Calculated properties

Crystal	Symmetry	Theory	Remark	Energy of mixing from Cs2InCrCl6 and Cs2InCrI6 in the Fm-3m structure [meV/atom]
Cs2InCrI2Cl4	I4/mmm	PBEsol	doubtful: the cell and its end members may not have kept one structure	25.46
CrInCs2I3Cl3	#42	MACE-MPA-0 (machine-learned potential)	doubtful: the cell and its end members may not have kept one structure	16.80